DFT results

Task: estimate the SCAN result for RuPtAgAl intermetallic (F-43m, #216).
Answer: computed band gap 0.0 eV